Calculated properties

[transition-state theory on rev-vdW-DF2//r2SCAN+rVV10] H/GaN(0001), with the reaction site excluded from the H coverage, reaction In(CH3)3(g) + NH2* → NH(In(CH3)2)* + CH4(g) (exchange with a surface group; the two bonds swap partners) at a surface Ga atom, H coverage of 3/4 monolayer, adjacent Ga-H group, surface supercell of 1.05 nm² (remark: not checked against measurements; a higher saddle may lie on the way; the saddle covers only a later part of the step; the surface rearranged as it relaxed): log10 of the rate of crossing the barrier in s⁻¹ (from the gas at 1 Torr, per free site, 700 °C) = 3.1, log10 of the rate of crossing the barrier in s⁻¹ (from the gas at 1 Torr, per free site, 900 °C) = 2.6, log10 of the rate of crossing the barrier in s⁻¹ (from the gas at 1 Torr, per free site, 1100 °C) = 2.2, log10 of the rate constant of crossing the barrier in s⁻¹ (from an intermediate, 700 °C) = 4.8, log10 of the rate constant of crossing the barrier in s⁻¹ (from an intermediate, 900 °C) = 6.3, log10 of the rate constant of crossing the barrier in s⁻¹ (from an intermediate, 1100 °C) = 7.3
[transition-state theory on r2SCAN+rVV10] H-terminated 4H-SiC(000-1) with bilayer steps, reaction SiCl2(g) + H* → SiHCl2* (insertion in a surface bond) at a surface Si atom at a step's edge, slab model with a 2.62 nm² lateral cell (remark: not checked against measurements): log10 of the rate of crossing the barrier in s⁻¹ (from the gas at 1 Torr, per free site, 1100 °C) = 0.8, log10 of the rate of crossing the barrier in s⁻¹ (from the gas at 1 Torr, per free site, 1350 °C) = 1.1, log10 of the rate of crossing the barrier in s⁻¹ (from the gas at 1 Torr, per free site, 1600 °C) = 1.2, log10 of the rate constant of crossing the barrier in s⁻¹ (from the adsorbed state, 1100 °C) = 9.0, log10 of the rate constant of crossing the barrier in s⁻¹ (from the adsorbed state, 1350 °C) = 9.5, log10 of the rate constant of crossing the barrier in s⁻¹ (from the adsorbed state, 1600 °C) = 9.9
[transition-state theory on HSE06-D3(BJ)//r2SCAN+rVV10] alpha-cristobalite SiO2 (101) surface, single silanol coverage 4.9 /nm², reaction O-SiPh(OMe)2* + H2O → O-Si(OH)(OMe)2* + C6H6 (co-reactant's ligand exchange; following O-H* + SiPh(OMe)3 → O-SiPh(OMe)2* + MeOH; the grafted Si is bonded to one O of the surface), slab model with a 1.63 nm² lateral cell (remark: r2SCAN+rVV10 missed its lab check on barriers): log10 of the rate of crossing the barrier in s⁻¹ (from the gas at 1 Torr, per free site, 100 °C) = -18.7, log10 of the rate of crossing the barrier in s⁻¹ (from the gas at 1 Torr, per free site, 200 °C) = -14.5, log10 of the rate of crossing the barrier in s⁻¹ (from the gas at 1 Torr, per free site, 300 °C) = -11.6, log10 of the rate of crossing the barrier in s⁻¹ (from the gas at 1 Torr, per free site, 400 °C) = -9.6, log10 of the rate constant of crossing the barrier in s⁻¹ (from the adsorbed state, 100 °C) = -16.5, log10 of the rate constant of crossing the barrier in s⁻¹ (from the adsorbed state, 200 °C) = -10.3
[transition-state theory on r2SCAN+rVV10] Si(111), with one H on each top Si atom, etch step (*Si)SiH3 + H2O(g) → *SiH + SiH3(OH)(g) (H2O breaking the last Si-Si back bond), 1.15 nm² cell (remark: this method missed its lab check on barriers): log10 of the rate of crossing the barrier in s⁻¹ (from the gas at 1 Torr, per free site, 25 °C) = -19.3, log10 of the rate of crossing the barrier in s⁻¹ (from the gas at 1 Torr, per free site, 250 °C) = -10.0, log10 of the rate of crossing the barrier in s⁻¹ (from the gas at 1 Torr, per free site, 600 °C) = -5.0, log10 of the rate constant of crossing the barrier in s⁻¹ (from the adsorbed state, 25 °C) = -12.7
[transition-state theory on rev-vdW-DF2//r2SCAN+rVV10] otherwise H-covered Si(001)-2×1, reaction Si2H6(g) → SiH3* + SiH3* (dissociative adsorption) at neighbouring atoms of two dimers in one row (bare Ge and bare Ge), 2.36 nm² cell (remark: r2SCAN+rVV10 missed its lab check on barriers): log10 of the rate of crossing the barrier in s⁻¹ (from the gas at 1 Torr, per free site, 400 °C) = 2.6, log10 of the rate of crossing the barrier in s⁻¹ (from the gas at 1 Torr, per free site, 600 °C) = 2.4, log10 of the rate of crossing the barrier in s⁻¹ (from the gas at 1 Torr, per free site, 800 °C) = 2.3, log10 of the rate of crossing the barrier in s⁻¹ (from the gas at 1 Torr, per free site, 1000 °C) = 2.3, log10 of the rate constant of crossing the barrier in s⁻¹ (from the adsorbed state, 400 °C) = 9.6, log10 of the rate constant of crossing the barrier in s⁻¹ (from the adsorbed state, 600 °C) = 10.0
[transition-state theory on ωB97M-V//r2SCAN+rVV10] strained Si0.75Ge0.25(001)-(2×1):H, lattice-matched in plane to Si (strain −1.0%), reaction Si2H6(g) + H* → SiH3* + SiH4(g) (exchange with a surface group; the molecule's Si atom gives one of its own H atoms to the leaving group, and takes the surface's) at a surface Si atom, slab model with a 2.36 nm² lateral cell (remark: not checked against measurements; one random arrangement of the alloy): log10 of the rate of crossing the barrier in s⁻¹ (from the gas at 1 Torr, per free site, 400 °C) = -8.9, log10 of the rate of crossing the barrier in s⁻¹ (from the gas at 1 Torr, per free site, 600 °C) = -6.2, log10 of the rate of crossing the barrier in s⁻¹ (from the gas at 1 Torr, per free site, 800 °C) = -4.5, log10 of the rate of crossing the barrier in s⁻¹ (from the gas at 1 Torr, per free site, 1000 °C) = -3.3, log10 of the rate constant of crossing the barrier in s⁻¹ (from the adsorbed state, 400 °C) = -1.7, log10 of the rate constant of crossing the barrier in s⁻¹ (from the adsorbed state, 600 °C) = 1.6
[transition-state theory on HSE06-D3(BJ)//r2SCAN+rVV10] β-Si3N4(0001) terminated with 6.0 NH2/nm² and 6.0 NH/nm², etch step (*N)SiF3 + H2O(g) → *NH + SiF3(OH)(g) (H2O breaking the last Si-N back bond; once the site has reacted with 2 HF; the site also has a dative bond), periodic surface cell, 1.50 nm² in area (remark: r2SCAN+rVV10 missed its lab check on barriers; the reference surface relaxed to a lower form): log10 of the rate of crossing the barrier in s⁻¹ (from the gas at 1 Torr, per free site, 25 °C) = -9.7, log10 of the rate of crossing the barrier in s⁻¹ (from the gas at 1 Torr, per free site, 250 °C) = -5.0, log10 of the rate of crossing the barrier in s⁻¹ (from the gas at 1 Torr, per free site, 600 °C) = -2.3, log10 of the rate constant of crossing the barrier in s⁻¹ (from the adsorbed state, 25 °C) = -6.9, log10 of the rate constant of crossing the barrier in s⁻¹ (from the adsorbed state, 250 °C) = 1.0, log10 of the rate constant of crossing the barrier in s⁻¹ (from the adsorbed state, 600 °C) = 5.3
[transition-state theory on RPBE//r2SCAN+rVV10] fluorinated (-111) surface of monoclinic HfO2 with 18.3 F atoms per nm², ligand transfer F* + SOCl2 → Cl* + SOFCl, which hands Cl to a top Hf atom (originally bonded to 5 F and 3 O), periodic surface cell, 1.31 nm² in area (remark: r2SCAN+rVV10 missed its lab check on barriers; a higher saddle may lie on the way; other bonds change too; the barrier may be largely the molecule's release from another site; the products lie above the transition state; the starting site has a lower form; the surface is metastable, as it has a lower form): log10 of the rate of crossing the barrier in s⁻¹ (from the gas at 1 Torr, per free site, 150 °C) = -11.4, log10 of the rate of crossing the barrier in s⁻¹ (from the gas at 1 Torr, per free site, 250 °C) = -9.0, log10 of the rate of crossing the barrier in s⁻¹ (from the gas at 1 Torr, per free site, 350 °C) = -7.4
[transition-state theory on rev-vdW-DF2//r2SCAN+rVV10] otherwise H-saturated Ge(110), reaction GeCl4(g) → GeCl3* + Cl* (dissociative adsorption) at two bonded surface atoms (bare Ge and bare Ge), slab model with a 1.36 nm² lateral cell (remark: r2SCAN+rVV10 missed its lab check on barriers): log10 of the rate of crossing the barrier in s⁻¹ (from the gas at 1 Torr, per free site, 300 °C) = 1.5, log10 of the rate of crossing the barrier in s⁻¹ (from the gas at 1 Torr, per free site, 400 °C) = 1.5, log10 of the rate of crossing the barrier in s⁻¹ (from the gas at 1 Torr, per free site, 500 °C) = 1.5, log10 of the rate constant of crossing the barrier in s⁻¹ (from the adsorbed state, 300 °C) = 9.9, log10 of the rate constant of crossing the barrier in s⁻¹ (from the adsorbed state, 400 °C) = 10.2, log10 of the rate constant of crossing the barrier in s⁻¹ (from the adsorbed state, 500 °C) = 10.5
[transition-state theory on ωB97M-V//r2SCAN+rVV10] fluorinated (-111) surface of monoclinic ZrO2 with 18.0 F atoms per nm², ligand transfer F* + SiHCl(CH3)2 → Cl* + SiHF(CH3)2, which hands Cl to a top Zr atom (originally bonded to 5 F and 3 O), periodic surface cell, 1.33 nm² in area (remark: r2SCAN+rVV10 missed its lab check on barriers; a lower path may exist; the starting site has a lower form; the surface is metastable, as it has a lower form): log10 of the rate of crossing the barrier in s⁻¹ (from the gas at 1 Torr, per free site, 150 °C) = -11.4, log10 of the rate of crossing the barrier in s⁻¹ (from the gas at 1 Torr, per free site, 250 °C) = -9.1, log10 of the rate of crossing the barrier in s⁻¹ (from the gas at 1 Torr, per free site, 350 °C) = -7.6, log10 of the rate constant of crossing the barrier in s⁻¹ (from the adsorbed state, 150 °C) = -6.5, log10 of the rate constant of crossing the barrier in s⁻¹ (from the adsorbed state, 250 °C) = -2.9, log10 of the rate constant of crossing the barrier in s⁻¹ (from the adsorbed state, 350 °C) = -0.5
[transition-state theory on RPBE//r2SCAN+rVV10] bare Al(111), etch step CCl4(g) → CCl3 (near the surface, with no covalent bond to it) + Cl (on 1 Al) (CCl4 breaking its C-Cl bond), 1.10 nm² cell (remark: not checked against measurements; the path was followed in a higher electronic state): log10 of the rate of crossing the barrier in s⁻¹ (from the gas at 1 Torr, per free site, 600 °C) = 0.5
[transition-state theory on ωB97M-V//r2SCAN+rVV10] bare AlN(000-1)-2×2 surface with Al adatoms, reaction SiH4(g) → SiH3* + H* (dissociative adsorption; SiH3 goes to the Al adatom and H to the N rest atom) at an adatom and the nearest rest atom (bare Al and bare N), slab model with a 1.00 nm² lateral cell (remark: r2SCAN+rVV10 missed its lab check on barriers; a lower path may exist): log10 of the rate of crossing the barrier in s⁻¹ (from the gas at 1 Torr, per free site, 1100 °C) = 4.5, log10 of the rate of crossing the barrier in s⁻¹ (from the gas at 1 Torr, per free site, 1350 °C) = 4.5, log10 of the rate of crossing the barrier in s⁻¹ (from the gas at 1 Torr, per free site, 1600 °C) = 4.4, log10 of the rate constant of crossing the barrier in s⁻¹ (from the adsorbed state, 1100 °C) = 11.7, log10 of the rate constant of crossing the barrier in s⁻¹ (from the adsorbed state, 1350 °C) = 11.8, log10 of the rate constant of crossing the barrier in s⁻¹ (from the adsorbed state, 1600 °C) = 11.9